Simulation summary

formula	symmetry	case	functional	remark	result	measured
MgCd3SeSTe2	Cm	-	DFT (PBEsol)	-	electron effective mass 0.09 m_e	-
In2GaAl5N8	Cm	Y substituting for In (site 1 of 2), 1 in 4	r²SCANh	-	calculated widest gap near the Fermi level 3.360 eV; calculated gap between filled and empty levels 3.360 eV	-
P1 S1 U1(100)	P4/nmm	3.7-Å-thick slab	HISS	-	magnetic moment 0.93 μB/atom	-
Al1 Ba2 Pd6 Sb1(11-20)	R-3m	13.7-Å-thick slab	DFT (PBEsol)	doubtful: the cells may differ in a second way, such as a distortion that only some of them made, so their differences needn't come from the stated change	surface energy 0.90 J/m2	-
Ag2 Au1 S2	I4/mmm	selenium atom occupying a sulfur lattice site (Se_S), 1-in-10 replacement	vdW-DF-cx	-	density of states within about 0.4 eV of the Fermi level 0.221 states/eV per atom	-
Mo4Pt3Ag	Cmm2	-	r2SCAN meta-GGA	-	lattice constant a 5.468 Å; lattice constant b 9.012 Å; lattice constant c 4.977 Å	-
Mn1 Ta2 W1	-	(100) film, ~9 Å thick ({110} of the parent cubic lattice)	DFT (PBEsol)	-	density of states within about 0.2 eV of the Fermi level 0.852 states/eV per atom	-
Nb1 Sn2(101)	I4/mcm	8.6-Å-thick slab	r2SCAN meta-GGA	-	density of states within about 0.2 eV of the Fermi level 0.516 states/eV per atom	-
Ag2 Au4 Pd5(100)	P-1	4.8-Å-thick slab	HSEsol	doubtful	density of states within about 0.2 eV of the Fermi level 0.446 states/eV per atom	-
Nb1 Rh7	Fm-3m	neutral carbon interstitial defect (C_i), 32 atoms/cell	HSE06 hybrid DFT	-	density of states within about 0.4 eV of the Fermi level 0.746 states/eV per atom	-
Mo5Ge3C	P63/mcm	N substituting for C, 1 in 4	r2SCAN meta-GGA	-	density of states within about 0.4 eV of the Fermi level 0.686 states/eV per atom	-
Al5 Ba1 Zn2(100)	Immm	6.3-Å-thick slab	DFT (PBEsol)	-	work function 3.86 eV	-
Bi4Sb2Se4Te5	Cm	-	HSE06+D3	-	calculated band gap 0.62 eV	-
Ge3 Sc1 Si3 Y1	C2/m	-	r2SCAN meta-GGA	-	formation energy -0.36 eV/atom	-
CsCl-type ScZn(110)	-	9.3-Å-thick slab	r2SCAN meta-GGA	-	density of states within about 0.2 eV of the Fermi level 1.215 states/eV per atom	-
Ge3 Na1 Si3	Cmc21	-	DFT (PBEsol)	doubtful: the cell and its end members may not have kept one structure	energy of mixing from NaSi6 and NaGe6 in the Cmcm structure 20.75 meV/atom	-
Au2 Ba1 Ca2	Cmc21	neutral missing gold atom (V_Au) (7-fold site), relative to the pure elements, supercell of 30 atoms	MS2	doubtful: it includes the strain energy of another functional's geometry	formation energy 1.28 eV	-
Cl1 Cs1 H1 Rb1(11-20)	R3m	9.1-Å-thick slab	HSE06 hybrid DFT	-	electron affinity 0.73 eV	-
B1 Ga2 Ru2 Y1	P4/mmm	-	BLYP	-	density of states within about 0.4 eV of the Fermi level 0.372 states/eV per atom	-
Ag2CdGeS4	Pmn21	Bi substituting for Cd, 1 in 4	r²SCAN+rVV10	-	calculated widest gap near the Fermi level 0.603 eV; calculated gap between filled and empty levels 0.529 eV	undoped Ag2CdGeS4 (orthorhombic, Pna2_1, Pna21): band gap 2.32 eV
Ba1 Sr2 Zn1(110)	P4mm	8.5-Å-thick slab	vdW-DF-cx	doubtful: it includes the strain energy of another functional's geometry	surface energy 0.71 J/m2	-
Al1 Ni1 Rh2(110)	Fm-3m	4.2-Å-thick slab	HISS	-	density of states within about 0.2 eV of the Fermi level 0.268 states/eV per atom; spin polarisation near the Fermi level -46.07 %; largest spin moment on one atom 1.479 μB	-
KRhSe2	R3m	-	DFT-LDA	-	calculated smallest direct gap 0.784 eV	-
Cu1 Mg4 Pt5	P4/mmm	-	DFT (PBEsol)	-	bulk modulus 150 GPa	-